Calculated properties

With PET-OMat-S (machine-learned potential), we obtain for HgZn7Se7Te (P3m1) a G_VRH of 23.14 GPa, a VRH Young's modulus of 60.28 GPa, a c11 of 81.53 GPa, a c12 of 37.41 GPa, a c13 of 30.08 GPa and a c33 of 99.91 GPa. With PET-OMat-S (machine-learned potential), we obtain for Zn2HgCdS4 (P1) a G_VRH of 23.66 GPa, a VRH Young's modulus of 62.58 GPa, a largest normal-mode wavenumber at the simulation cell's Brillouin-zone center of 305.4 1/cm, a relative energy E_rel (reference: I-4 ordering) of 12.29 meV atom⁻¹, a ν_VRH of 0.322 and a longitudinal wave velocity of the polycrystalline aggregate of 4.197 km/s. With MACE-MPA-0 (machine-learned potential), we obtain for NiCo4Pt (P3m1) a G_VRH of 93.52 GPa, a VRH Young's modulus of 243.7 GPa, a c11 of 358.8 GPa, a c12 of 153.7 GPa, a c13 of 117.5 GPa and a c33 of 362.6 GPa. With rVV10, we obtain for Pb4Cd2I11Br (Pm) (on the lattice of Sr2Pb4I11Br) a G_VRH of 4.76 GPa, a VRH Young's modulus of 12.53 GPa and a ν_VRH of 0.317. With DFT (r2SCAN), we obtain for PtTe2 (Pa-3) a G_VRH of 28.89 GPa, a VRH Young's modulus of 79.03 GPa, a c11 of 138.4 GPa, a c12 of 80.36 GPa, a c44 of 28.79 GPa and a ν_VRH of 0.368. With DFT (PBEsol), we obtain for Cs3SO4F (I4/mcm) a G_VRH of 13.01 GPa, a VRH Young's modulus of 33.74 GPa, a c11 of 38.71 GPa, a c12 of 19.51 GPa and a c13 of 21.10 GPa. Calculations on Li2MgCdBi2 (P-4m2) with MACE-MPA-0+D3(BJ) (machine-learned potential) yield a G_VRH of 9.20 GPa, a VRH Young's modulus of 25.34 GPa, a c11 of 47.85 GPa, a c12 of 27.55 GPa, a c13 of 28.58 GPa and a c33 of 44.85 GPa. With PET-MAD-S 1.6 (machine-learned potential), we obtain for B4PBiSb2 (Pmm2) a G_VRH of 88.51 GPa, a VRH Young's modulus of 209.1 GPa, a ν_VRH of 0.181, a longitudinal wave velocity of the polycrystalline aggregate of 5.914 km/s, a polycrystalline shear wave velocity of 3.689 km/s and a Debye characteristic temperature from elastic data of 472.4 K. Calculations on CuPtCo2 (P4mm) with EAM (force field) yield a G_VRH of 53.42 GPa, a VRH Young's modulus of 145.3 GPa, a c11 of 260.8 GPa, a c12 of 108.9 GPa, a c13 of 155.7 GPa and a c33 of 195.8 GPa. With MACE-MPA-0 (machine-learned potential), we obtain for La3TiAl2O9 (P-3m1) a G_VRH of 104.7 GPa, a VRH Young's modulus of 266.6 GPa, a c11 of 344.5 GPa, a c12 of 125.6 GPa, a c13 of 118.7 GPa and a c33 of 349.3 GPa. Calculations on GaVO4 (Cmmm) (on the lattice of GaTaO4) with PET-OMat-S (machine-learned potential) yield a G_VRH of 71.86 GPa, a VRH Young's modulus of 174.1 GPa, a ν_VRH of 0.211, a longitudinal wave velocity of the polycrystalline aggregate of 6.594 km/s, a polycrystalline shear wave velocity of 3.990 km/s and a Debye characteristic temperature from elastic data of 584.8 K. With PET-MAD-S 1.6 (machine-learned potential), we obtain for Mg3Zn4Se3Te4 (R3m) a G_VRH of 20.11 GPa, a VRH Young's modulus of 52.34 GPa, a c11 of 74.04 GPa, a c12 of 28.47 GPa, a c13 of 25.73 GPa and a c33 of 88.78 GPa.